Computed values

pristine Ru(0001), reaction HfCp(NMe2)3 → Hf(C5H5)(NMe2)2* + NMe2* (HfCp(NMe2)3 = (cyclopentadienyl)tris(dimethylamido)hafnium) at a full inhibitor layer of 1,2,4-triazole (bound by triazole → C2H3N3*; 3.8 per nm²), surface cell area 1.57 nm², p = 10 Pa by transition-state theory on r²SCAN+rVV10 (remark: not checked against measurements; a structure isn't fully relaxed; from a constrained structure, not a true saddle; the inhibitors move aside, over an unknown barrier; with estimated vibrations) -> log10(ν / s⁻¹) of the reaction out of the adsorbed state at 250 °C 8.4, lg(k/s⁻¹) for the reaction starting from the adsorbed state, 250 °C -16.7